Calculated properties

r2SCAN+rVV10 gives ferroelectric orthorhombic (Pca2_1) HfO2(001) sandwiched between short-circuited Si-terminated MoSi2(001) electrodes (8 cation planes thick, tetragonal MoSi2 strained to fit the film, abrupt single-domain model, polarization counted from cubic fluorite, polarized from bottom to top, with one O moved from the film's outermost layer into the electrode at the top interface, one per 52 Å², neutral cell) (remark: not checked against measurements) a number of electrons donated by the defect to the bottom electrode's own atoms (Bader analysis) of 0.12, a number of electrons accepted from the defect by the atoms of the top electrode itself, from Bader charge analysis of -1.17, a Bader charge of the shifted O atom of -1.57 e and a penetration of the moved O beyond the electrode's first metal layer of 2.09 Å.